First-principles data

r²SCAN+rVV10 shifted to the HSE06 gap predicts that Tl₂RaO₂ (R-3m, rhombohedral) has a static index of refraction (electronic only) of 2.59, an ε_∞ of 6.71, a real part of the complex refractive index at 589 nm of 2.89, a long-wavelength Δn of 0.082, a birefringence Δn at 589 nm of 0.185 and a direct optical absorption onset E_onset at 1 μm⁻¹ of 2.33 eV.